At the rev-vdW-DF2 level, Sc7Cl12 [R-3, #148] (remark: has imaginary modes; open d shells are described poorly without a U) shows a volume of 21.9 Å³ per atom.

According to rev-vdW-DF2 with HSE06 band edges, As in an interstitial position in HfZrO4 [P-1, #2] (ordered alloy, elemental reference states for all atomic chemical potentials) (remark: a lower state may be missing; not checked against measurements) has a formation energy with Fermi level in mid gap of 4.18 eV and a most stable charge with Fermi level in mid gap of 1 e.

At the LAK ΔSCF on r2SCAN geometries level, an O atom (of a hydroxyl; neighbours Zn at 1.96 Å (which has 4 O), Zn at 2.06 Å (4 O), In at 2.27 Å (6 O); H at 1.007 Å; 1.01 Å from the defect) at interstitial H (charge -1; as a hydroxyl; nearest metals In at 2.3 Å, Zn at 2.4 Å, Zn at 2.6 Å, In at 2.7 Å and Zn at 2.7 Å) in amorphous In-Zn mixed oxide with a molar In-to-Zn ratio of 1:3 (remark: a learned potential made the glass; it may ionize in a larger cell; metals trap two of the electrons, and in HSE06 such forms are almost never as stable as charge +1; without the cell's charged background, about 0.2 eV higher per unit of positive charge) shows a core-level O 1s binding-energy shift (relative to its element's mean in the defect-free film) of 1.89 eV.

At the BEEF-vdW on rescaled rev-vdW-DF2 geometries level, B in place of one Ni atom 1.6 Å below the Ni/Si-terminated NiSi(010) surface (axes b < a < c, B relaxes off the site) (remark: the same calculation in rev-vdW-DF2 missed its lab check on pure metals) shows a substitution energy (B taken from gaseous BH3 minus 3/2 H2, Ni returned to ferromagnetic solid Ni) of 1.38 eV and a segregation energy (from the like site 5.0 Å deep, negative if this site is favored) of -0.57 eV.

At the harmonic transition-state theory on rev-vdW-DF2 level, the Langmuir–Hinshelwood step cyclo[C(C(CH3)2)CHCHC(CH3)(O)CHCH](a) + O(a) → cyclo[C(C(CH2)(CH3))CHCHC(CH3)(O)CHCH](a) + OH(a) over Ru(10-11) (remark: this method missed its lab check on barriers) shows a log10 of the forward rate constant in s⁻¹ (200 °C, per site at unit coverages) of 0.2, a log10 of the forward rate constant in s⁻¹ (300 °C, per site at unit coverages) of 2.5, a log10 of the forward rate constant in s⁻¹ (400 °C, per site at unit coverages) of 4.1 and a log10 of the backward rate constant in s⁻¹ (300 °C, per site at unit coverages) of 2.8.

At the PBE0-D3(BJ) on a saddle from the learned potential OrbMol-v2 level, the gas-phase oxidative addition MoCp2 + H2 → MoH2Cp2 (remark: not checked against measurements; DFT didn't confirm this saddle) shows a transition-state electronic energy relative to the separated reactants (singlet path) of 35.0 kJ/mol.

According to PBE0-D3(BJ), the gas-phase reaction Ga(NEtMe) → GaH + MeN=CHMe (remark: not checked against measurements; the saddle lies below the separated products) has an activation enthalpy at 298 K (one step) of 132.0 kJ/mol and an activation entropy at 298 K and 1 bar (one step) of 6 J/(mol K).

According to HSE06 on r2SCAN geometries, an O atom (bonded to 3 Ga; 2.38 Å from the defect) at an O vacancy holding two H (charge 0; as two H on metals; the missing O was bonded to 3 Ga; nearest metals Ga at 1.6 Å, Ga at 1.8 Å, Ga at 2.7 Å, Ga at 2.8 Å and Ga at 3.4 Å) in Ga2O3 in the amorphous state (remark: such values missed their lab check; a learned potential made the glass) has a quadrupole coupling C_Q of ¹⁷O of 6.09 MHz.

At the r²SCAN level, a C–Mg defect pair (C_O–Mg_Hf) in monoclinic HfO2 [P2_1/c, #14] (+2 charge state, on the oxygen site with 3 hafnium neighbors between 2.04 and 2.14 Å) (remark: such values missed their lab check) shows an initial-state O 1s binding-energy shift from the perfect crystal (one atom 4.1 Å from the defect's centre) of 0.88 eV.

According to ωB97M-V//ωB97X-D3(BJ), the gas-phase dissociative ionization e⁻ + PhSH → Ph + SH⁺ + 2 e⁻ (parent molecule: benzenethiol) (remark: not checked against measurements) has a thermochemical threshold energy at 0 K of 14.13 eV.

At the BEEF-vdW on rev-vdW-DF2 geometries level, an ordered monolayer of the phosphonic acid C6H7O3P (R-PO(OH)2 → RPO3* + H2, R = phenyl) on bare Co(0001) (3.81 molecules per nm², 2 per cell) (remark: not checked against measurements) shows a reaction energy per molecule (from the uncoated surface and the gas, negative if favourable) of -1.09 eV and a work function of the uncoated surface of 5.14 eV.

At the RPBE//r2SCAN+rVV10 level, NH3 adsorbed on a full inhibitor layer of acetylacetone (enol) (bound by Hacac → C5H7O2* + ½ H2; 2.7 per nm²) on Cu(111) (clean surface) (1.48 nm² of surface per supercell) (remark: r2SCAN+rVV10 missed its lab check on layers' densities and losses; includes a rearrangement of the surface) shows a molecular adsorption energy (negative if bound) of 0.15 eV.

At the B3LYP-D4/C-PCM level, the first intermediate in the aqueous cleavage of the Si-Si bond of Si(SiH3)2(OH)-SiH3 (a cluster model of silicon) by water (6 further explicit waters, in pure water, associative path; at this point: adduct) shows a Si-Si distance (bond to the leaving group) of 2.501 Å.

According to r2SCAN+rVV10, the reaction O-H* + Mo(PhEt)2 → O-Mo(PhEt)(PhEt·H)* (Mo(PhEt)2 = bis(ethylbenzene)molybdenum) at a full inhibitor layer of acetylacetone (enol) (bound by Hacac + OH* → C5H7O2* + H2O; 3.6 per nm²), less one molecule per cell, on amorphous Al2O3 with 7.2 OH per nm² (1.11 nm² cell) (remark: an unconfirmed saddle; one patch of a glass that a learned potential made; the slab has a lower form) has a Bader charge of the reacting O atom at the transition state of -1.40 e, a Bader charge of the reacting H atom at the transition state of 0.32 e, a Bader charge of the reacting Mo atom at the transition state of 1.43 e and a Bader charge of the reacting C atom at the transition state of -0.29 e.

At the r2SCAN+rVV10 on rescaled r2SCAN geometries level, O in an interstitial position in AuAl2 [Fm-3m, #225] (in equilibrium with O2 at 1 bar, compound phases excluded) (remark: not checked against measurements; beyond the dilute limit, so only a formal value) shows a log10 of the solubility in O atoms per host atom (100 °C) of 22.0, a log10 of the solubility in O atoms per host atom (400 °C) of 10.6 and a log10 of the solubility in O atoms per host atom (800 °C) of 5.4.

According to ωB97X-D3(BJ), the reactant complex of the gas-phase ligand exchange Ir(CH2CHCHCH2)Cp + AlH3 → IrH(CH2CHCHCH2) + AlH2Cp (singlet state) has a Al-C distance (bond that the reaction forms) of 2.88 Å and a Al-C Mayer bond order (bond that the reaction forms) of 0.08.

According to PBEsol ΔSCF on r2SCAN+rVV10 geometries, a C atom (bonded to 3 H and C; one of 2 alike) of intact adsorbed AlMe2(OiPr) on amorphous Si3N4 with 4.3 NH2 and 4.3 NH per nm² (coverage 0.86 per nm²) (remark: not checked against measurements; one small patch, and a learned potential made the glass; the surface is metastable, as it has a lower form) has a core-level C 1s binding-energy shift (relative to C bonded to 3 H and C in gaseous AlMe2(OiPr)) of -1.89 eV.

According to PBEsol ΔSCF on r2SCAN geometries, an O–O defect pair (O_C–O_i) in 4H-SiC (4H polytype, charge +2, on the C site with 4 Si at 1.88 to 1.90 Å, atom: O with 3 Si at 1.80 to 1.83 Å and 1 O at 2.24 Å, part of the defect) (remark: such values missed their lab check) has a core-level O 1s binding-energy shift (relative to O on C's site at charge +2) of -0.13 eV.

According to r²SCAN, Ti on Zr's site in monoclinic ZrO2 [P21/c] (in its lowest form at each charge) (remark: not checked against measurements) has a relaxation volume (charge 0) of -5.3 Å³, a slope of the formation energy with tensile biaxial strain in the (001) plane (charge 0) of 112 meV/% and a slope of the formation energy with tensile strain under uniaxial stress along [100] (charge 0) of 28 meV/%.

According to r2SCAN+rVV10, a 5-layer stack of BN in Ab Bc Ab Bc Cb stacking (stacking listed bottom to top, anions in uppercase) (remark: not checked against measurements) has a conduction band minimum relative to the vacuum above (at M) of -1.162 eV, a share of the conduction band minimum on layer 1 from the bottom of 0.00 %, a share of the conduction band minimum on layer 2 from the bottom of 9 %, a share of the conduction band minimum on layer 3 from the bottom of 23 %, a share of the conduction band minimum on layer 4 from the bottom of 43 % and a share of the conduction band minimum on layer 5 from the bottom of 25 %.

According to r²SCAN, Ge on the Rh site in RhSi [Pnma, #62] (remark: not checked against measurements) has a formation energy relative to that of Ge's most stable site (extreme Rh-rich limit, where a native defect costs no energy) of 6.00 eV, a formation energy relative to that of Ge's most stable site (extreme Si-rich limit, where a native defect costs no energy) of 0.00 eV and a formation energy relative to that of Ge's most stable site (chemical potentials midway between their two extremes) of 2.90 eV.

According to r2SCAN with semicore states, an In atom (bonded to 5 O at 2.05 to 2.30 Å) in amorphous multicomponent oxide with In, Ga and Zn cations in a mole ratio of 4:1:1 (defect-free, melt-quenched sample 1) (remark: such values missed their lab check, which had only other elements; a learned potential made the glass) has a quadrupole coupling C_Q of ¹¹⁵In of 116 MHz.

According to r2SCAN+rVV10, an inhibitor layer of butanethiol (bound by BuSH + NH2* → C4H9S* + NH3) on amorphous Si2N2O substrate exposing 1.7 NH2, 3.4 OH and 3.4 NH sites per square nanometer (1.18 nm² supercell, coverage of 0.8 molecules/nm²) (remark: one patch of a glass that a learned potential made; the slab has a lower form; this layer may not form) has a highest occupied level of the slab (relative to vacuum) of -5.73 eV and a lowest unoccupied level of the slab (relative to vacuum) of -1.22 eV.

According to HSE06 ΔSCF on r2SCAN geometries, an O atom (neighbours Zn at 1.84 Å (which has 4 O), Zn at 1.98 Å (4 O), Zn at 2.03 Å (4 O), In at 2.24 Å (5 O); 2.6 Å from the defect) at an O vacancy holding two H (charge 0; as two H on metals; the missing O was bonded to 2 In and 2 Zn; nearest metals Zn at 2.1 Å, Zn at 2.2 Å, In at 2.2 Å, In at 2.5 Å and Zn at 3.5 Å) in amorphous multicomponent oxide with In, Ga and Zn cations in a mole ratio of 1:1:2 (remark: not checked against measurements; a learned potential made the glass) has a core-level O 1s binding-energy shift (relative to its element's mean in the defect-free film) of -0.42 eV.